Relaxed structures from a DFT study of these cases:
- H2 adsorbed on a full inhibitor layer of acetylacetone (enol) (bound by Hacac + OH* → C5H7O2* + H2O; 2.5 per nm²) on a disordered RuO2 layer on Ru(0001), with 3.8 OH per nm² (a model of ruthenium's native oxide)
- the reaction C5H7O2* + H2 → Hacac + H* at a full inhibitor layer of acetylacetone (enol) (bound by Hacac + OH* → C5H7O2* + H2O; 2.5 per nm²) on a disordered RuO2 layer on Ru(0001), with 3.8 OH per nm² (a model of ruthenium's native oxide)

They can include metastable forms and reference structures, such as a clean host or a free molecule. Learned potentials proposed many of the starting structures, and made any amorphous part.

A slab (C15H24O37Ru91, net moment 2 μB), relaxed in r2SCAN+rVV10 with the first 25 atoms held:
167
Lattice="13.485 0 0 -6.7425 11.6784 0 0 0 30" pbc="T T F"
Ru 1.348 0.779 6
Ru 4.045 0.779 6
Ru 6.742 0.779 6
Ru 9.44 0.779 6
Ru 12.136 0.779 6
Ru 0 3.114 6
Ru 2.697 3.114 6
Ru 5.394 3.114 6
Ru 8.091 3.114 6
Ru 10.788 3.114 6
Ru -1.348 5.45 6
Ru 1.348 5.45 6
Ru 4.045 5.45 6
Ru 6.742 5.45 6
Ru 9.44 5.45 6
Ru -2.697 7.786 6
Ru 0 7.786 6
Ru 2.697 7.786 6
Ru 5.394 7.786 6
Ru 8.091 7.786 6
Ru -4.045 10.121 6
Ru -1.348 10.121 6
Ru 1.348 10.121 6
Ru 4.045 10.121 6
Ru 6.742 10.121 6
Ru 0.01 1.552 8.03
Ru 5.392 1.563 8.036
Ru -1.357 3.9 8.047
Ru 1.347 3.893 8.019
Ru 4.045 3.897 8.042
Ru 6.748 3.879 8.049
Ru 9.434 3.886 8.014
Ru -2.679 6.237 8.031
Ru -0.022 6.245 8.026
Ru 2.733 6.234 8.041
Ru -4.041 8.545 8.03
Ru 1.356 8.569 8.032
Ru 6.742 8.558 8.026
Ru -5.372 10.906 8.045
Ru 8.097 1.548 8.079
Ru 2.688 1.567 8.063
Ru 10.769 1.55 8.059
Ru 5.41 6.214 8.073
Ru 8.076 6.246 8.056
Ru -1.351 8.574 8.068
Ru 4.079 8.584 8.072
Ru -2.706 10.891 8.061
Ru -0.016 10.885 8.069
Ru 2.7 10.887 8.106
Ru 5.381 10.906 8.056
Ru 10.75 3.097 10.046
Ru 9.444 5.433 10.033
Ru 1.343 5.512 10.004
Ru 6.696 0.739 10.128
Ru 1.306 0.818 10.137
Ru 12.172 0.819 10.099
Ru 4.053 0.854 10.113
Ru 2.633 3.15 10.141
Ru 5.425 3.071 10.132
Ru 8.116 3.054 10.141
Ru -0.029 3.179 10.052
Ru 6.777 5.367 10.135
Ru -2.68 7.762 10.144
Ru 0.002 7.794 10.111
Ru 2.784 7.774 10.102
Ru -4.055 10.106 10.112
Ru 6.788 10.241 10.068
Ru 9.433 0.857 10.21
Ru -1.301 5.443 10.175
Ru 4.106 5.434 10.154
Ru 5.425 7.675 10.178
Ru 8.178 7.796 10.156
Ru 1.227 10.021 10.158
Ru -1.375 10.108 10.191
Ru 4.219 10.041 10.264
O 2.607 10.763 11.355
O -0.677 4.201 11.759
O 9.548 5.114 11.944
O 4.008 1.188 12.028
O 11.824 1.253 12.045
O 8.866 2.349 11.995
O 1.214 5.948 11.964
O 6.672 0.592 12.079
O 1.106 0.995 12.105
O 2.232 3.362 12.083
O 5.674 7.336 12.098
O 3.03 7.842 12.082
O -2.399 10.181 12.067
O 6.876 4.847 12.218
O 8.427 7.741 12.153
Ru 6.729 8.952 12.244
O 4.934 9.925 12.225
Ru -4.079 11.519 12.293
Ru 6.894 2.539 12.396
Ru 4.099 3.152 12.377
O 4.184 5.177 12.375
Ru 6.275 11.421 12.367
Ru -0.18 7.406 12.621
Ru -2.138 5.508 12.686
Ru -2.913 8.199 12.737
Ru 1.806 9.258 12.664
Ru -0.528 10.443 12.76
O -5.641 10.36 12.895
Ru 0.839 4.415 13.129
Ru 8.269 5.869 13.196
Ru 2.695 6.29 13.216
O 5.448 2.797 13.536
Ru 5.794 5.978 13.492
O -1.218 8.674 13.582
O -0.495 5.795 13.742
Ru 11.935 2.038 13.785
O 11.099 3.881 13.762
O -3.35 6.59 13.775
O 1.364 7.705 13.802
O 0.984 10.432 13.837
O 0.13 2.864 13.925
Ru 9.53 2.733 14.026
H 12.789 0.526 14.087
O 8.36 4.215 14.16
O -3.713 9.408 14.177
O 2.91 0.482 14.254
O 10.442 1.066 14.353
O 7.832 1.664 14.444
O 2.372 4.652 14.421
O 4.23 6.884 14.408
O 7.195 6.957 14.372
H 5.484 0.904 14.92
O 5.629 4.841 15.19
H 4.03 6.464 15.293
H 2.289 4.952 15.359
C -3.811 9.433 15.443
C 2.658 0.226 15.476
C 7.418 1.458 15.638
C 6.136 0.7 15.77
H -0.372 11.309 15.778
H 1.543 1.976 15.899
H 9.123 7.444 15.914
O 9.992 3.051 15.958
H -2.644 7.755 16.019
H 8.14 4.945 16.071
C -4.094 10.647 16.088
H 3.265 2.145 16.177
C -3.627 8.182 16.236
C 2.421 1.461 16.301
C 6.005 4.895 16.41
O 3.176 5.665 16.566
H 5.621 0.948 16.697
C 8.103 1.836 16.797
C 7.401 5.275 16.795
H 7.431 6.367 16.84
C 9.299 2.551 16.906
H -4.256 10.619 17.156
H -3.725 8.367 17.303
H 2.275 1.236 17.357
C 3.734 4.951 17.446
C 5.103 4.626 17.454
H 7.647 1.531 17.729
H 7.629 4.897 17.792
H 2.062 3.893 18.21
C 9.88 2.808 18.265
H 10.167 3.857 18.343
H 10.792 2.215 18.372
H 5.528 4.316 18.401
C 2.874 4.51 18.603
H 9.191 2.546 19.064
H 2.412 5.382 19.068
H 3.425 3.939 19.348
